Compound  System  Method  Remark  Minimum energy thermochemically required for the reaction at 0 K [eV]
gas-phase dissociative electron attachment e⁻ + IrCp(SMe2) → IrCp⁻ + Me2S  -  ωB97M-V//ωB97X-D3(BJ)  not checked against measurements; a ground state's spin is unsure  0.92
Cl-atom loss on electron ionization of gaseous ICl2 (products: ICl⁺ + Cl + 2 e⁻)  -  r2SCAN-D4//ωB97X-D3(BJ)  not checked against measurements  11.12
the gas-phase dissociative electron attachment e⁻ + CF3COOH → CF3⁻ + HOCO  parent molecule: trifluoroacetic acid  B2GP-PLYP-D3(BJ)//ωB97X-D3(BJ)  not checked against measurements  2.09
gas-phase dissociative electron attachment e⁻ + SiH3CH2SiH2Me → SiH3CHSiH2CH3⁻ + H  parent molecule: 1,3-disilabutane  r2SCAN-D4//ωB97X-D3(BJ)  not checked against measurements  2.34
Cl-atom loss on electron ionization of gaseous ZrCl2(OH)2 (products: ZrCl(OH)2⁺ + Cl + 2 e⁻)  -  CCSD(T)//ωB97X-D3(BJ)  not checked against measurements  11.96
gas-phase dissociative electron attachment e⁻ + SiF4(NHMe2) → SiF3(NHMe2)⁻ (as loosely held pieces) + F  -  PBE0-D3(BJ)//ωB97X-D3(BJ)  not checked against measurements  4.64
gas-phase electron-impact dissociative ionization ReOF4 + e⁻ → F⁺ + ReOF3 + 2e⁻  -  PBE0-D3(BJ)//ωB97X-D3(BJ)  not checked against measurements  22.07
the gas-phase dissociative electron attachment e⁻ + FeOBr2 → FeBr2⁻ + O  -  ωB97M-V//ωB97X-D3(BJ)  not checked against measurements; unsure, as CCSD(T) disagrees  -0.41
electron-impact fragmentation of Re(OH)4 gas into the positive ion Re(OH)3⁺ and the negative ion OH⁻  -  PBE0-D3(BJ)//ωB97X-D3(BJ)  not checked against measurements; a ground state's spin is unsure  9.10
dissociation of an isolated ClNO molecule into NO and Cl⁻ upon capture of a free electron  -  r2SCAN-D4//ωB97X-D3(BJ)  not checked against measurements  -1.67
gas-phase electron-impact dissociative ionization ReO2F2 + e⁻ → O⁺ + ReOF2 + 2e⁻  -  r2SCAN-D4//ωB97X-D3(BJ)  not checked against measurements  19.76
the gas-phase ion-pair formation e⁻ + Ir(OMe) → Ir⁻ + OCH3⁺ (rearranged) + e⁻  -  B2GP-PLYP-D3(BJ)//ωB97X-D3(BJ)  not checked against measurements  8.53
dissociative electron attachment to gas-phase GeCl3(NH2) yielding GeCl2(NH2)⁻ + Cl  -  r2SCAN-D4//ωB97X-D3(BJ)  not checked against measurements  0.80
gas-phase dissociative electron attachment e⁻ + Mo(O)Et → MoO + C2H5⁻  -  PBE0-D3(BJ)//ωB97X-D3(BJ)  not checked against measurements  3.02
Cl⁻ formation from gaseous GaCl(PH3) by electron-induced ion-pair dissociation, leaving Ga(PH3)⁺  -  ωB97M-V//ωB97X-D3(BJ)  not checked against measurements  6.44
O2CH⁻ formation via Li atom loss upon electron attachment to gas-phase Li(O2CH)  -  ωB97M-V//ωB97X-D3(BJ)  not checked against measurements  1.90